CSe2 (space group P42/mnm); rev-vdW-DF2 (remark: doubtful); m_h* (harmonic average over directions): 1.553 m₀
triclinic AlPTe2Se2 (space group #1); PBEsol (remark: doubtful); m_h* (harmonic average over directions): 0.521 m₀
wurtzite cadmium(II) selenide (space group #186), uniaxial ε_[1-100] = +2.4%, ε_⊥ = 0; PBEsol; m_h* (harmonic average over directions): 0.164 m₀; strain energy: 3.629 meV per atom; tension-positive uniaxial stress: 1.707 GPa [experimental value: unstrained CdSe (P63mc): hole mass 0.6 m_e (density-of-states)]
monoclinic NbTa3Y4O16 (space group #5), fixed Sc4Ta3NbO16 cell; r²SCAN; m_h* (harmonic average over directions): 1.359 m₀
monoclinic Ir2Cd2RbKCl12 (space group #5), [100] axis strained uniaxially by -1%; PBEsol (remark: doubtful); m_h* (harmonic average over directions): 2.688 m₀
Li3GaN2 (space group Ia-3); SG4; m_h* (harmonic average over directions): 0.674 m₀
monoclinic Cd2Na2RbCsO4 (space group #5), (001) in-plane biaxial strain of +2.4%, no out-of-plane cell relaxation; PBEsol; m_h* (harmonic average over directions): 1.217 m₀; strain energy: 6.474 meV per atom; average in-plane stress (σ_xx + σ_yy)/2 (tensile > 0): 2.368 GPa
Y3Ta2N5O2 (space group I4/mmm), at 5 GPa; rMS-RPBEl (remark: doubtful); m_h* (harmonic average over directions): 0.203 m₀
tetragonal Al2CuAgS4 (space group #121), (001)-plane biaxial strain: +1.5%; MS1; m_h* (harmonic average over directions): 0.791 m₀
rhombohedral LaFBr2 (space group #160); r²SCAN; m_h* (harmonic average over directions): 1.118 m₀
tetragonal iron trigallide (space group #136), [100] axis strained uniaxially by +1.5%; r²SCAN; m_h* (harmonic average over directions): 1.656 m₀; strain energy: 1.839 meV per atom; tension-positive uniaxial stress: 2.597 GPa
monoclinic Bi2Ba6K3SbO3 (space group #12); HLE16; m_h* (harmonic average over directions): 0.384 m₀
KNiO6I (space group P312), +1.2% uniaxial strain along [0001]; PBEsol (remark: doubtful); m_h* (harmonic average over directions): 4.370 m₀
NiZnSi6N6 (space group Fm-3m); r²SCAN; m_h* (harmonic average over directions): 0.749 m₀
C6H16O4P2 (space group P-1); HSE06+D3 (remark: doubtful); m_h* (harmonic average over directions): 1.719 m₀
orthorhombic C2HCl5 (space group #62), at 1.5 GPa; r²SCAN+D3(BJ); m_h* (harmonic average over directions): 2.714 m₀